With LAK + defect scattering theory, we obtain for a defect pair of a N interstitial and a missing Si atom in TiSi₂ (Cmcm, No. 63) (vacancy on the 4c Si site whose nearest neighbor is Si at 2.38 Å) (remark: not checked against measurements) a residual resistivity in the dilute limit (averaged over directions) of 42.9 μΩ cm per at.%.
Calculations on an added Si atom in NiSi₂ (Fm3̄m, No. 225) (having taken the site of one Ni, which it pushed off) with PBEsol + defect scattering theory (remark: not checked against measurements; the real crystal may never be dilute in its defects; less reliable, as a host atom has left its site; another form may be the real one) yield a residual resistivity in the dilute limit of 23.8 μΩ cm per at.%.